DFT results

r2SCAN meta-GGA run on Ba2 Fe1 O6 Sn1 in P4mm, tetragonal finished: magnetic moment per atom = 0.40 μ_B/atom
r2SCAN meta-GGA run on ZnCN2 in Fdd2 finished: magnetic moment per atom = 0.00 μ_B/atom
r2SCAN meta-GGA run on Cd1 Cs1 Nd1 Te3 in Cmcm, orthorhombic (remark: 4f moments left out) finished: magnetic moment per atom = 0.00 μ_B/atom
r2SCAN+rVV10 run on vacancy-ordered double perovskite K2TiCl6 finished: magnetic moment per atom = 0.00 μ_B/atom
r2SCAN meta-GGA run on Ca1 Ge2 Rh3 in Imma, orthorhombic finished: magnetic moment per atom = 0.00 μ_B/atom
r2SCAN meta-GGA run on Gd1 O2 Rb1 in R-3m, rhombohedral finished: magnetic moment per atom = 0.00 μ_B/atom
r2SCAN+U run on Li2Mn3AlO8 in C2/m (remark: the magnetic order is undecided) finished: magnetic moment per atom = 0.00 μ_B/atom
DFT (PBE) run on B1 Be1 Ni1 in F-43m, cubic finished: magnetic moment per atom = 0.00 μ_B/atom